First-principles data

amorphous In-Ga-O with In:Ga = 1:2, O atom (bonded to 2 In and 1 Ga; 2.36 Å from the defect) at an O vacancy with one H 2.7 Å away (charge -1; as H on metal; the missing O was bonded to 1 In and 2 Ga; the metals nearest to the vacant site are Ga at 0.8 Å, In at 2.3 Å, Ga at 2.8 Å, Ga at 3.2 Å and Ga at 3.5 Å) | HSE06 on r2SCAN geometries (remark: such values missed their lab check; a learned potential made the glass; metals trap two of the electrons, and in HSE06 such forms are almost never as stable as charge +1) | oxygen-17 quadrupolar coupling C_Q: 3.97 MHz
monoclinic hafnium oxide [P2_1/c, #14], hydrogen-vacancy pair (H_i–V_Hf), total spin moment of 1 μB in the 0 charge state and 0 μB in the -1 charge state | HISS (remark: the host also self-traps holes; such values missed their lab check) | vertical PL energy, valence band hole captured by the defect at q = -1: 0.60 eV | vertical optical ionization energy, hole to the valence band, initial charge state 0: 3.96 eV
the reaction Co(EtCp)2* → Co(cyclo[C(CHCH3)CHCHCHCH])(EtCp)* + H* on Si-terminated CoSi2(111) precovered with 5.4 Cl per nm², 1.49 nm² cell | harmonic transition-state theory on r2SCAN+rVV10//rev-vdW-DF2 (remark: the same calculation in rev-vdW-DF2 missed its lab check on clean surfaces' barriers; includes a transfer of charge that depends on the cell, and is probably overstated; may be too fast, as any rise to the separated fragments isn't counted) | log10 of the forward rate coefficient in s⁻¹ at 200 °C: 0.6 | log10 of the forward rate coefficient in s⁻¹ at 300 °C: 2.8 | log10 of the forward rate coefficient in s⁻¹ at 400 °C: 4.3
c-indium oxide, chromium interstitial (Cr_i), in the lowest-energy configuration along its migration path | DFT (PBEsol) (remark: depends on the cell's size; a rival form or path lies close; not checked against measurements) | relaxation volume in charge state +3 with the Fermi level at the valence band maximum: 10.5 Å^3 | relaxation volume at charge +3, Fermi level at the bottom of the conduction band: 26.4 Å^3
wurtzite AlN [P63mc], Ge on Al's site next to S on N's site, charge -2 | r2SCAN meta-GGA | Q_N (Bader, single atom at r = 4.0 Å from the defect centre): -2.39 e | Q_N (Bader, single atom at r = 5.0 Å from the defect centre): -2.41 e | Q_N (Bader, single atom at r = 5.2 Å from the defect centre): -2.41 e
product complex for the gas-phase ligand-exchange reaction BBr2CH2CH3 + Zn(C2H5)2 → BBr(CH2CH3)2 + Zn(C2H5)Br, in the singlet electronic state | PBE0-D3(BJ)//ωB97X-D3(BJ) (remark: not checked against measurements) | H_rel (298 K, separated reactants as zero): -162.5 kJ mol⁻¹
Mo(PhMe)2 adsorbed on Mo(110) precovered with 9.1 H per nm², 1.75 nm² cell | rev-vdW-DF2 | closest C(ads)–Mo(surf) contact: 2.26 angstrom | maximum Mo–C bond distance in the adsorbate: 2.43 angstrom | max. C-C bond length (adsorbate): 1.52 angstrom
reaction Al(iPr-amd)(CH3)* → Al(iPr-amd)* + CH3* on Al-terminated Ni2Al3(10-11), iPr-amd: N,N'-diisopropylacetamidinate | optB88-vdW//rev-vdW-DF2 (remark: the same calculation in rev-vdW-DF2 missed its lab check; a much lower path may exist) | activation barrier relative to the adsorbed reactant: 1.20 eV
HCl-induced Ti–N bond rupture in the oxidized titanium nitride surface model Ti(OH)3-NH2 under aqueous conditions, reactants plus 3 explicit H2O, preformed etchant complex conc. 1 M, incoming group attaches to the metal first | r2SCAN-D4/SMD//B3LYP-D4 (remark: this method missed its lab check; the metal has fewer neighbors than in many solids, so may react far more easily than its film; the metal may hold too few waters; ωB97M-V's barriers on metals are below measured ones) | Gibbs free energy barrier at 25 °C (largest rise from the reactants or any preceding minimum): 39.1 kJ mol⁻¹ | log10 of the reaction rate per bond in 1/s from the Eyring equation at 25 °C with the preassociated etchant complex at 1 M: 5.9
amorphous Ga-Zn-O with Ga:Zn = 1:1, Ga atom (bonded to 4 O; 2.71 Å from the defect) at interstitial H (charge +1; as a hydroxyl; nearest metals Zn at 2.4 Å, Zn at 2.4 Å, Zn at 2.6 Å, Ga at 2.7 Å and Zn at 2.7 Å) | LAK on r2SCAN geometries (remark: such values missed their lab check; a learned potential made the glass; includes a lasting rearrangement of the glass) | ⁷¹Ga quadrupolar coupling constant C_Q: 9.4 MHz
gas-phase dissociation RhCp(CO)(thf)⁺ → RhCp(thf) + CO⁺, thf: tetrahydrofuran | ωB97M-V//ωB97X-D3(BJ) (remark: not checked against measurements) | dissociation energy at 0 K: 10.20 eV
hcp Ru, (10-15)[1-210] symmetric tilt GB, pulled along its normal at 0 K with the lateral lattice held, 60-site bicrystal 2.7 Å across at its narrowest with boundaries 12 Å apart | DFT (PBEsol) (remark: not checked against measurements) | change of theoretical tensile strength versus perfect crystal, same pulling direction, smallest cell: -32.7 %
first transition state in the aqueous cleavage of the Al-N bond of Al(OH)2(H2O)-NHAl(OH)2(H2O) (a cluster model of AlN) by oxalic acid, 3 further explicit waters, etchant at 1 mol/L, a path on which the metal first binds the new group; at this point: Al-O forms | ωB97M-V/SMD//B3LYP-D4 | Al–N(leaving group) Wiberg bond index: 0.47 | charge of the central Al in Knizia's intrinsic atomic orbital scheme: 1.47 e | IAO charge on the leaving N: -1.04 e | Wiberg index for the partially formed Al-O bond: 0.21
adsorbed RuF5 on the mixed Ru/Si-terminated (110) surface of CsCl-type RuSi with a precoverage of 10.3 H atoms per nm², surface cell area 0.97 nm² | r2SCAN+rVV10//rev-vdW-DF2 (remark: the same calculation in rev-vdW-DF2 missed its lab check on clean surfaces; the layer rearranges into a higher form than its reference, and a lower one may exist; it may split as it lands; an adsorbed state may be short-lived) | coverage-induced change in adsorption energy from the clean surface (positive if weaker): -0.10 eV
α-cristobalite SiO2(101) with 4.9 single silanols per nm², band of the Si-O stretch of OH bonded to Si (the lower in wavenumber of 2 such; 3 modes per cell) at the reacting site after the step Ge-O-H* + HfCl4 → Ge-O-HfCl3* + HCl (earlier: GeCl4 binds at O-H and loses Cl as HCl, then H2O replaces the grafted group's Cl with OH, releasing HCl (three times)), 1.6 nm² cell | rev-vdW-DF2 (remark: not checked against measurements; the product may have lower forms) | IR intensity per cell with the field normal to the surface: 170 km/mol
amorphous In-Zn oxide (In:Zn = 1:1), In atom (bonded to 5 O at 2.09 to 2.32 Å), defect-free, quenched sample 5 | HSE06 on r2SCAN geometries (remark: such values missed their lab check, which had only other elements; a learned potential made the glass) | ¹¹⁵In quadrupolar coupling constant C_Q: -214 MHz
amorphous multicomponent oxide with In, Ga and Zn cations in a mole ratio of 1:2:1, Ga atom (bonded to 5 O; 2.96 Å from the defect) at an O vacancy holding two H (charge 0; as two H on metals; the missing O was bonded to 2 In, 1 Ga and 1 Zn; nearest metals Zn at 2.1 Å, In at 2.2 Å, Ga at 2.3 Å, In at 2.4 Å and In at 3.3 Å) | HSE06 on r2SCAN geometries (remark: such values missed their lab check; a learned potential made the glass; the sign means little, as η is near 1) | ⁷¹Ga quadrupolar coupling constant C_Q: 14.7 MHz
zinc-blende GaAs [F-43m], S on As's site next to Si on Ga's site, charge 0, atom: Ga with 1 S at 2.35 Å and 3 As at 2.43 to 2.45 Å, 2.3 Å from the defect | HSE06 ΔSCF on r2SCAN geometries (remark: such values missed their lab check, which had only other elements; one k-point can split like atoms by about 0.3 eV) | EB(Ga 2p) − EB(Ga 2p, perfect crystal): 0.23 eV
reaction Si2Cl6* → 2 SiCl3* on Ni-terminated δ-Ni2Si(100) (axes b < a < c) precovered with 13.4 Si per nm², surface cell area 1.05 nm² | rev-vdW-DF2 (remark: not checked against measurements; the surface itself rearranges) | reaction energy at infinite separation of the adsorbed species: -1.70 eV
defect-free freestanding 1H-WSe2 monolayer with one F atom on it, at the transition state for permeation | HSE06-D3(BJ) on r2SCAN+rVV10 geometries | total magnetic moment μ_tot (spin contribution): 1 Bohr magnetons | theoretical gap between the highest occupied and lowest unoccupied states at Γ for a sheet supercell of 81 atoms: 0.77 eV
rhombohedral lanthanum aluminate, nitrogen interstitial (N_i) | r2SCAN meta-GGA (remark: the spin is unsure; a lower state may be missing) | number of unpaired electrons (q = +3): 0.0 | number of unpaired electrons (q = +2): 1 | number of unpaired electrons (q = +1): 0.0 | number of unpaired electrons (q = 0): 1 | number of unpaired electrons (q = -1): 0.0 | on-site magnetic moment of N in the +2 charge state, integrated over the PAW sphere: 0.38 Bohr magnetons
clean GaN(10-10) surface, ordered monolayer of the sulfonic acid C10H5F17O3S (R-SO3H → RSO3* + H*, R = 1H,1H,2H,2H-perfluorodecyl, H* on a surface anion) | rev-vdW-DF2 (remark: this kind of calculation missed its lab check) | grafting density giving the lowest per-molecule energy (of 2.03, 2.43 and 3.04): 3.04 molecules/nm²
rutile tin dioxide [P4_2/mnm, #136], beryllium incorporated on the tin sublattice (BeSn), defect charge -2, Be in a relaxed off-site position, scattering by free carriers excluded, 1e20 defects per cm³ | PBEsol (partly with r2SCAN force constants) + T-matrix and Boltzmann transport (remark: the same calculation in r2SCAN missed its lab check on dopants that give free carriers; the defect's scattering is probably a little low) | κL (⊥ c, 300 K): 19.5 W/m·K | lattice thermal conductivity along the c axis at 300 K: 27.5 W/m·K
gas-phase conversion of TaBr3Cl2 to TaBr2Cl3 via protonolysis by HCl with release of HBr | CCSD(T)//ωB97X-D3(BJ) (remark: the same calculation in ωB97M-V missed its lab check on transition metals' reaction enthalpies) | enthalpy change of the reaction at 298 K: 1.0 kJ mol⁻¹